Simulation summary

SiH₂Cl₂ on m-ZrO₂(1̄11) bearing 2.3 singly coordinated OH, 2.3 bridging OH and 2.3 molecular H₂O per nm², coverage 0.75 per nm², reacted: split into SiH2 (on O) and 2 × Cl (on Zr), 2 Si-Cl bonds opened by ωB97M-V//r2SCAN+rVV10 (remark: not checked against measurements; other products may be lower) → reactive adsorption energy from the gas (negative if exothermic) -2.06 eV
zinc-blende Si₀.₅Ge₀.₅ in #216, Crᵢ, an ordered alloy, charge +1, spin 5/2, about Td symmetry, nucleus: Si with 4 Ge at 2.40 Å, 6.07 Å from the atom with the most spin, mean of 12 alike by HSE06 → net unpaired spin inside the atomic Voronoi polyhedron 0.004 electrons, l = 0 projected spin population in the atom's PAW sphere 0.001 electrons, integrated p spin density inside the atomic PAW sphere 0.001 electrons
initially bare anatase TiO2(001), after replacing 7.0 O per nm² by 2 Cl each, reaction O(surface) + 2 HCl(g) → 2 Cl(surface) + H2O(g), 1.28 nm² cell by rev-vdW-DF2//r2SCAN+rVV10 (remark: not checked against measurements; a rebuilt layer, which a real surface needn't reach; the starting surface has a lower form) → avg. reaction energy, zero to current coverage -0.85 eV, incremental reaction energy, averaged from 5.5 per nm² up to this coverage -0.14 eV
attack of HF(aq) that breaks the Si–N bond of Si(NH₂)₂(OH)-NHSiH₃ (a cluster representing silicon nitride), +1 explicit H2O, [etchant] = 1 M, associative route by PBE0-D3(BJ)/SMD//B3LYP-D4 (remark: this method missed its lab check; probably overstates the barrier, as another protonated group would leave first; ωB97M-V's Si-N barriers are far below those from measured etch rates) → Δ‡G at 25 °C (greatest increase from the reactants or any preceding local minimum) 68.6 kJ/mol, log10 k (Eyring, per bond, k in s⁻¹, 25 °C, 1 M etchant) 0.8
the gas-phase protolysis SiI3CH3 + HI → SiI4 + CH4 by r2SCAN-D4//ωB97X-D3(BJ) (remark: the same calculation in ωB97M-V missed its lab check on activation energies) → ΔH‡ (298 K, singlet path, vs. separated reactants) 200.7 kJ/mol
hydroxylated monoclinic HfO2(-111), with 2.3 terminal OH and 2.3 bridging OH per nm², reaction O-SiH2(NHtBu)* + H2O → O-SiH2(OH)* + tBuNH2 (co-reactant's ligand exchange; following O-H* + SiH2(NHtBu)2 → O-SiH2(NHtBu)* + tBuNH2; the grafted Si is bonded to two O of the surface), 1.31 nm² cell by HSE06-D3(BJ)//r2SCAN+rVV10 (remark: r2SCAN+rVV10 missed its lab check on barriers; a higher saddle may lie on the way; the barrier may be largely the molecule's release from another site) → surface reaction barrier from the adsorbed reactant, E_act 2.05 eV, energy of the transition state above the separated reactants 0.75 eV
the reaction Hf(CH2)* → Hf* + CH2* on Si-terminated HfSi(210) (axes b < c < a) by rev-vdW-DF2 → Hf–C distance in the transition state, breaking bond 3.16 angstrom, abs(ν_imag) at the TS, rigid slab 29 cm-1, q_ads(TS), net Bader charge -0.71 e, zero-point energy correction to the forward activation energy 0.02 eV
P-substituted γ-InSe (R3m, 3.12% P on the Se site, 5.3×10²⁰ cm⁻³), bulk layered host, neutral dopants in periodic supercell geometry at the site neighboring 3 In (bottom half of the layer in z), lattice held at undoped r2SCAN+rVV10 values, site sym. 3m, w/o SOC by r2SCAN on r2SCAN+rVV10 geometries (remark: not checked against measurements; another form is close in energy, and other methods may prefer it) → free-hole density normalized to the dopant density (p/N_dop) 1
Co in #225, N_i-O_i defect pair, 108-atom host supercell by PBEsol on rescaled r2SCAN geometries (remark: not checked against measurements) → binding energy Eb in the most energetically favorable arrangement identified (positive values indicate attraction) -0.048 eV
Zn₂SnO₄ (P₄₁₂₂) with Ge at 3.1×10²¹ cm⁻³ on 12.5% of Zn sites, periodic neutral impurity centers of point group 2, first coordination shell of 4 O, pristine r2SCAN lattice vectors, non-SOC calculation by LAK on r2SCAN geometries (remark: not checked against measurements; another form is close in energy, and other methods may prefer it; the conduction band edge is ill-defined) → E(lowest split CBM level, doped) − E_CBM(undoped) -1.298 eV, Bloch spectral weight of the lowest-lying level of the split CB edge 57 %, doping-induced energy shift of the second level from the bottom of the split CB edge manifold 1.061 eV, spectral weight of the second-lowest CBM-derived level 39 %
defect complex of an oxygen vacancy and an added nitrogen atom near the a-La₂O₃/a-SiO₂ heterointerface, depth in a-La₂O₃ = 1.8 Å, relative to interface 1 by HSE06 (remark: one site in one model) → spin-only total magnetic moment of the supercell, charge state 0 1 μ_B, shortest bond length of the N atom, to La, charge state 0 2.406 angstrom, partial charge of the nitrogen atom from intrinsic atomic orbitals, charge state 0 -0.65 e, highest Hirshfeld atomic spin density, on N, q = 0 0.74 μ_B
bixbyite In2O3 in Ia-3, Ir on In's site, on the In site with 6 O neighbours at a mean 2.18 Å, net spin 1 μB at charge +1 and 0 μB at charge 0 by r2SCAN (remark: such values missed their lab check) → Franck–Condon energy EFC in final charge state +1, from the ground-state geometry of initial charge state 0 0.60 eV, mean number of phonons emitted (Huang–Rhys factor) on relaxing in charge state +1 from the charge 0 geometry 12, effective phonon energy at charge +1, +1/0 configuration coordinate 45 meV, Franck–Condon energy EFC in final charge state 0, from the ground-state geometry of initial charge state +1 0.59 eV, mean number of phonons emitted (Huang–Rhys factor) on relaxing in charge state 0 from the charge +1 geometry 12, effective phonon energy at charge 0, +1/0 configuration coordinate 44 meV